Calculated properties

According to LAK on r²SCAN geometries, an O atom (bonded to 1 In and 2 Ga at 1.81 to 2.25 Å) in non-crystalline In-Ga oxide of metal composition In:Ga = 1:5 (defect-free, quenched sample 8) (remark: such values missed their lab check; a learned potential made the glass) has a quadrupole coupling C_Q of ¹⁷O of 4.94 MHz.

At the DFT-r2SCAN level, Li$_{i}$ in zinc-blende gallium arsenide (space group F-43m) (charge +1, Td symmetry, local vibrational mode: the only one, 3-fold degenerate) shows a share of the mode's kinetic energy (on the defect's Li) of 0.86, a share of the mode's kinetic energy (on an As 2.50 Å from the defect's Li, the highest in share of 4 such) of 0.02, a share of the mode's kinetic energy (on an As 2.50 Å from the defect's Li, the 2nd highest in share of 4 such) of 0.02, a share of the mode's kinetic energy (on an As 2.50 Å from the defect's Li, the 3rd highest in share of 4 such) of 0.02 and a share of the mode's kinetic energy (on an As 2.50 Å from the defect's Li, the 4th highest in share of 4 such) of 0.02.

According to DFT-HSE06, Ta$_{Hf}$ in HfZrO$_{4}$ (HZO) (space group P2$_{1}$) (an ordered alloy, with the pure elements as reservoirs) (remark: an unsure finite-size correction; a hybrid suits this metal reservoir poorly; not checked against measurements) has a formation energy with Fermi level at valence band top (charge -5) of 29.52 eV.

According to rev-vdW-DF2//r²SCAN+rVV10, the reaction O-H* + Hf(NMe2)4 → O-Hf(NMe2)3* + HNMe2 (first ligand exchange) on wurtzite ZnO(10-10) with a hydroxylated surface: terminal OH 3.0 nm⁻², bridging OH 3.0 nm⁻², H$_{2}$O 3.0 nm⁻² (1.34 nm² cell) (remark: r2SCAN+rVV10 missed its lab check on barriers; a barrierless path may exist) has an activation barrier (from the adsorbed state) of -0.01 eV, a transition-state energy (relative to the separated reactants) of -1.19 eV and a reverse barrier (from the adsorbed products) of 0.17 eV.

At the B3LYP-D4/C-PCM with no outer waters level, the monoanion [Cu(C$_{4}$H$_{4}$O$_{5}$)(H$_{2}$O)$_{3}$]⁻ in water solution (roughly seesaw, singlet, ligand bound by 1 carboxyl O, protonated at alcohol O; ligand, in any protonation state: L-malate) shows a bond length from Cu to the ligand's carboxyl O of 1.968 Å, a shortest bond length from Cu to water of 2.018 Å and a longest bond length from Cu to water of 2.458 Å.

At the DFT-HSE06 level, Ga_Si point defect close to the interface of amorphous SiO$_{2}$ on amorphous InGaZnO$_{4}$ (1.8 Å into the amorphous SiO2 from interface 2, at a site bonded to 4 O) (remark: one site in one model; a metastable level; not converged with the cell's size; this method missed its lab check) shows a transition level above valence band of amorphous InGaZnO4 (0/-1) of 0.82 eV, a transition level below conduction band of amorphous InGaZnO4 (0/-1) of 1.80 eV, a transition level above valence band of amorphous SiO2 (0/-1) of 1.86 eV and a transition level below conduction band of amorphous SiO2 (0/-1) of 5.61 eV.

According to DFT-r2SCAN, Sn at the coincidence boundary between Ru (0001) and WC-prototype TaN (0001) terminated by N (substituting on the most compressed Ru site, one solute atom per 1.01 nm², matched at 16:13 surface cells, rotated by 13.9°, TaN strained by 2.2% and 2.2%) (remark: not checked against measurements; an idealized interface, with no sites tried inside the TaN) has a segregation energy from a substitutional site in bulk Ru (negative if bound) of -0.14 eV.

At the DFT-r2SCAN level, an O atom (bonded to 4 Zn; 3.64 Å from the defect) at interstitial H (charge -1; as a hydroxyl; nearest metals In at 2.5 Å, In at 2.5 Å, Zn at 2.9 Å, In at 2.9 Å and Zn at 3.0 Å) in amorphous indium gallium zinc oxide with an atomic ratio of In:Ga:Zn = 2:1:3 (remark: such values missed their lab check; a learned potential made the glass; metals trap two of the electrons, and in HSE06 such forms are almost never as stable as charge +1; includes a lasting rearrangement of the glass) shows a quadrupole coupling C_Q of ¹⁷O of 2.72 MHz and a field-gradient asymmetry η of 0.77.

According to r²SCAN+rVV10 on r²SCAN geometries, one impact of a neutral 15 eV He atom on uncovered W(100) substrate (incident along the normal, on a line that passes 1.46 Å from W at the top and 1.59 Å from W at the top, slab at 0 K) (remark: not checked against measurements; one trajectory, not a mean; too near zero to tell its sign) has a lasting energy change (of the relaxed slab and whatever left it, at rest, over the untouched slab and the free projectile) of -0.11 eV.

According to optB88-vdW//rev-vdW-DF2, the reaction Ru(CH2CHCHCH2)(PhEt)(g) + 26/3 O3(g) → Ru(s) + 12 CO2(g) + 6 H2(g) + 2 H2O(g) (PhEt: ethylbenzene) (remark: this method missed its lab check, putting depositions too far uphill) has an electronic reaction energy of -64.39 eV, a reaction free energy with each gas at 1 bar (200 °C) of -71.40 eV, a reaction free energy with each gas at 1 bar (300 °C) of -72.72 eV and a reaction free energy with each gas at 1 bar (400 °C) of -74.04 eV.

According to DFT-HSE06, Mo on Ga's site in zinc-blende GaP (space group F-43m) (in its lowest form at each charge) (remark: not checked against measurements) has a relaxation volume (charge +1, Fermi level at the valence band top) of 4.2 Å³, a relaxation volume (charge +1, Fermi level at the conduction band bottom) of 1.0 Å³, a slope of the formation energy with tensile biaxial strain in the (001) plane (charge +1, Fermi level at the valence band top) of -27 meV/% and a slope of the formation energy with tensile strain under uniaxial stress along [110] (charge +1, Fermi level at the valence band top) of -13 meV/%.

At the r²SCAN+rVV10 level, the etch step (*O)SiF3 + Cl(g) → *O• + SiClF3(g) (Cl• breaking the last Si-O back bond, from the Si side; once the site has reacted with 2 HF) on α-cristobalite SiO2(101) with 4.9 F per nm² (1.63 nm² cell) (remark: not checked against measurements; without the halogen atom's spin-orbit coupling) shows an adsorption energy before reaction (negative if bound) of -0.35 eV, a reaction energy (from the separated reactants to the separated products) of 1.24 eV and a reaction energy (from the separated reactants to the adsorbed products, before desorption) of 0.81 eV.

According to LAK on r²SCAN geometries, an O atom (bonded to 2 Ga and 1 Zn at 1.83 to 1.92 Å) in non-crystalline Ga-Zn oxide of metal composition Ga:Zn = 2:1 (defect-free, quenched sample 4) (remark: such values missed their lab check; a learned potential made the glass) has a quadrupole coupling C_Q of ¹⁷O of 2.82 MHz.

According to HSE06-D3(BJ)//r²SCAN+rVV10, the etch step (*Ge)2GeF2 + F(g) → (*Ge)GeF3 + *Ge• (F• breaking the Ge-Ge back bond; once the site has reacted with 1 HF) on (111) surface of germanium with one H atop every top-layer Ge atom (1.25 nm² cell) (remark: not checked against measurements) has a reaction energy (from the separated reactants to the product, at the best site found) of -2.95 eV.

At the HSE06+rVV10 on r²SCAN+rVV10 geometries level, single Re atom on freestanding 1H-phase WSe$_{2}$ monolayer with both Se atoms removed from each of two neighbouring columns (where it lands, in a periodic sheet of 77 atoms) shows a highest filled level relative to the vacuum (on the atom's side) of -5.04 eV and a lowest empty level relative to the vacuum (on the atom's side) of -4.24 eV.

At the r²SCAN+rVV10 level, wurtzite AlN with As on 4.17% of the anion sites (stress-free, Al48N46As2 cell, uniform polarization reversal through the layered hexagonal structure) (remark: this method missed its lab check; real films switch at far lower fields) shows an intrinsic coercive field from the path's steepest slope (forward) of 44.9 MV/cm and an intrinsic coercive field from the path's steepest slope (backward) of 44.9 MV/cm.

According to DFT-PBEsol, In/Y co-substituted AlN in the layered hexagonal phase, kept flat, with cation-site fractions of 8.33% and 8.33%, respectively (stress-free, one quasi-random Al40In4Y4N48 cell) (remark: not checked against measurements) has a lattice constant a of 3.392 Å and a lattice constant c of 4.326 Å.

According to B2GP-PLYP-D3(BJ)//ωB97X-D3(BJ), the gas-phase dissociative ionization e⁻ + ZrF2(NMe2) → ZrF2 + NMe2⁺ (rearranged) + 2 e⁻ (remark: not checked against measurements; a ground state's spin is unsure) has a thermochemical threshold energy at 0 K of 9.98 eV.

At the HISS level, Si$_{C}$–O$_{i}$ in 4H-silicon carbide (on the quasi-cubic site of C, net spin 0 μB at charge +2 and 1 μB at charge +1, in a metastable form at charge +2) (remark: one charge is never the lowest (negative U); this method missed its lab check) shows a transition level above valence band (+2/+1) of 1.76 eV and a transition level below conduction band (+2/+1) of 1.92 eV.

According to binary-encounter-Bethe (BEB) theory on G0W0 levels//ωB97X-D3(BJ), gaseous AlCl(NEtMe) (name: chloro(ethylmethylamido)aluminium) (remark: not checked against measurements) has an electron energy at the peak of the ionization cross section of 68 eV.

According to r²SCAN+rVV10, a bilayer of MoSiGeN4 (N-Ge-N-Mo-N-Si-N from the bottom) on MoSiGeN4 (N-Si-N-Mo-N-Ge-N from the bottom) sliding from AbBcBbA BcCaCcB to AbBcBbA CaAbAaC stacking (sites lettered from the bottom, anions in capitals) (remark: not checked against measurements) has an energy of a shear domain wall (Frenkel-Kontorova model) of 1.723 eV/nm, an energy of a tensile domain wall (Frenkel-Kontorova model) of 2.914 eV/nm and a width of a tensile domain wall (Frenkel-Kontorova model) of 10.77 nm.

At the r²SCAN molecular dynamics level, the recoil ejection of HfF from the surface of initially bare amorphous HfO$_{2}$, with O replaced by 2 F at 0.8 per nm² (kick along the outward normal to the group HfF as a whole with ligands that it shared with its neighbours, which has 5 Hf-O and 1 F-Hf bonds to the surface and whose Hf lies 1.08 Å below the highest atom, 1.19 nm² cell at 0 K, one trajectory after a recoil of 20.49 eV, the departing fragment being the kicked atoms with any ligands that hung on them, less any that have broken away) (remark: a learned potential made the glass) shows a kinetic energy of the departing fragment along the normal (at 108.02 fs) of 3.75 eV, a kinetic energy of the departing fragment along the normal (at 136.25 fs) of 3.31 eV, a kinetic energy of the departing fragment along the normal (at 163.72 fs) of 3.25 eV, a kinetic energy of the departing fragment along the normal (at 194.13 fs) of 2.32 eV and a kinetic energy of the departing fragment along the normal (at 233.54 fs) of 1.23 eV.

At the PBEsol on HSE06 geometries level, Mg$_{Ti}$–H$_{i}$ in tetragonal STO (charge 0, spin 1/2, about C1 symmetry, nucleus: Sr with 12 O at 2.61 to 2.92 Å, 2.81 Å from the atom with the most spin) (remark: this charge is never the stable one; some of the distortion may be the host's own; the isotropic part lacks core polarization) shows an isotropic ⁸⁷Sr hyperfine coupling a of 2.40 MHz and an axial ⁸⁷Sr hyperfine coupling b (A∥ = a + 2b) of -0.12 MHz.

According to r²SCAN+rVV10, the Ru/o-HfO$_{2}$/Ru stack in short circuit ((111)-oriented Pca2_1 film, (0001)-oriented metal) (6 cation planes thick, hcp Ru strained to fit the film, abrupt single-domain model, polarization counted from cubic fluorite, with 1/2 N added for each outermost cation at its top interface) (remark: not checked against measurements; such voltages were far off in lab checks, mostly with the wrong sign) has a built-in voltage (top electron barrier minus bottom, at zero displacement field) of 0.25 V.